Simulation summary

With r2SCAN meta-GGA, we obtain for RbInO2 in R3m (remark: doubtful) a directional harmonic mean hole mass ⟨1/mh*⟩⁻¹ of 1.888 m₀.
With r2SCAN meta-GGA, we obtain for Pt4Si3Ge in R3m, #160 a density of 12.79 g/cm3, a mean nearest-neighbour distance of 2.491 angstrom, a unit-cell parameter a of 6.990 angstrom, a lattice parameter c of 8.625 angstrom and an average of the 13 shortest interatomic distances from the Pt site of 2.954 angstrom.
Calculations on Cu2Ag2SnSb in P4mm, #99 with HISS+SOC yield a N(E) within ~0.2 eV of EF of 0.245 states/eV per atom.
Calculations on AgHg2ScSe4 in I-42m, #121 with GGA-PBEsol yield a lowest q = 0 optical phonon frequency ν_opt (minus sign if imaginary) of 17.74 cm-1.